First-principles data

a wurtzite AlN(0001) capacitor with Mo-terminated MoN(0001) electrodes under short-circuit boundary conditions (8 cation planes thick, NiAs-type MoN strained to fit the film, abrupt single-domain model, at the interface that the polarization points away from) was studied in r²SCAN+rVV10 (remark: not checked against measurements), where its distance along the interface normal from the film's last cations to the 1st electrode layer equals 2.65 Å, its electrode rumpling (first atomic layer) equals 0.08 Å, its areal charge density σ of the nearer electrode half from Bader analysis equals 4.10 e/nm², its mean Bader charge q_Bader of the film's outermost N equals -2.16 e and its maximum height of the film's N atoms above its outermost cation plane equals 0.80 Å. Within PBEsol + Boltzmann transport with a constant mean free path, trigonal BaSi2 in P-3m1 (r2SCAN structure) (remark: the same calculation in r2SCAN missed its lab check) is found to have an apparent carrier concentration from the magnitude of the mean Hall coefficient at 295 K of 31.9 ×10²² cm⁻³ and a μH(295 K) per nm of mean free path of 0.0807 cm² V⁻¹ s⁻¹. Within PBE0-D3(BJ)//ωB97X-D3(BJ), the gas-phase dissociative ionization e⁻ + ReCl2 → ReCl + Cl⁺ + 2 e⁻ (remark: not checked against measurements; a ground state's spin is unsure) is found to have a thermodynamic threshold (T = 0 K) of 17.59 eV. An O vacancy with added H (charge +3; 1.8 Å into the amorphous InGaZnO4 from the interface; nearest its centre are H at 0.0 Å, O at 1.0 Å and O at 1.8 Å) in a stack of amorphous SiO2 on amorphous InGaZnO4 was studied in PBEsol on HSE06 geometries (remark: atoms' shifts narrowly missed their lab check; one small model of the interface; includes a wider rearrangement of the stack; atoms move off their sites; the passivant doesn't stay bonded at the defect), where its defect-induced initial-state O 1s core-level shift for one atom 1.0 Å from the defect center equals 2.04 eV, its defect-induced initial-state O 1s core-level shift for one atom 1.8 Å from the defect center equals 1.12 eV, its defect-induced initial-state In 3d core-level shift for one atom 2.6 Å from the defect center equals 1.68 eV, its defect-induced initial-state In 3d core-level shift for one atom 2.7 Å from the defect center equals 1.23 eV, its defect-induced initial-state Ga 2p core-level shift for one atom 2.7 Å from the defect center equals 0.64 eV and its defect-induced initial-state O 1s core-level shift for one atom 2.7 Å from the defect center equals 0.52 eV.